First-principles data

Se vacancy near the interface of amorphous HfO2 on monolayer WSe2, interface 1, 1.6 Å into the single-layer WSe<sub>2</sub>, bonded to 3 W
functional: HSE06+D3(BJ)
remark: one site in one model; this method missed its lab check
vertical level above valence band of monolayer WSe2 (charge 0 to -1): 1.35 eV
relaxation energy after the vertical transition (charge 0 to -1): 0.23 eV
vertical level above valence band of monolayer WSe2 (charge -1 to 0): 0.90 eV
relaxation energy after the vertical transition (charge -1 to 0): 0.22 eV
mass-weighted displacement ΔQ between the charge states (0/-1): 3.0 amu^½ Å